Calculated properties

Q³ α-cristobalite SiO2(101) surface (4.9 SiOH nm⁻²), band of the O-H stretch of OH bonded to Hf (one mode per cell) at the reacting site after the step Hf-O-H* + Hf(NMe2)4 → Hf-O-Hf(NMe2)3* + HNMe2 (earlier: HfCl4 binds at O-H and loses Cl as HCl, then H2O replaces the grafted group's Cl with OH, releasing HCl (three times)), cell area 1.6 nm²; r²SCAN+rVV10 (remark: such values missed their lab check in r2SCAN+rVV10; the product may have lower forms); harmonic vibrational frequency: 3863 cm^-1; anharmonic frequency (Morse estimate): 3677 cm^-1; harmonic wavenumber after deuteration (H → D): 2814 cm^-1